Q: What does PBEsol on HSE06 geometries give for an iron-for-aluminum substitution in corundum (Al2O3) (charge -1, spin 2, about C1 symmetry, nucleus: Fe with 6 O at 1.95 to 2.16 Å, part of the defect and with the most spin) (remark: transition-metal guests' couplings missed their lab check; the orbital term is left out, and may be large)?
A: The isotropic ⁵⁷Fe hyperfine coupling constant A_iso is -16.9 MHz and the anisotropic ⁵⁷Fe hyperfine coupling constant b (A∥ = a + 2b) is 5.44 MHz.

Task: estimate the r2SCAN on HSE06 geometries result for an iron interstitial defect in wurtzite GaN (charge +3, spin 5/2, about C3v symmetry, nucleus: Fe with 3 N at 1.94 Å and 6 Ga at 2.43 to 2.54 Å, part of the defect and with the most spin) (remark: transition-metal guests' couplings missed their lab check; the orbital term is left out, and may be large).
Answer: isotropic ⁵⁷Fe hyperfine coupling constant A_iso -9.26 MHz and anisotropic ⁵⁷Fe hyperfine coupling constant b (A∥ = a + 2b) -0.57 MHz